orthorhombic CN2OS2 (P212121) by r2SCAN+D3(BJ) (remark: doubtful) → cell volume per atom 17.4 Å3/atom
cubic Cs2NaZnF6 (Fm-3m) by PBEsol (remark: doubtful: the average over energy may be far from the value at the Fermi level itself, and can even change the other way) → DOS within ~0.2 eV of EF 0.953 states/eV per atom
monoclinic Mg2Hg4Se5S (Cm), +1.5% biaxial strain in the (100) plane by r2SCAN → energy relative to the unstrained structure 2.656 meV/atom, mean in-plane normal stress in the tension-positive convention 1.028 GPa
orthorhombic AlB2N3 (Imm2), +2% biaxial strain in the (010) plane, other dimensions held by r2SCAN → energy relative to the unstrained structure 12.47 meV/atom, mean in-plane normal stress in the tension-positive convention 13.83 GPa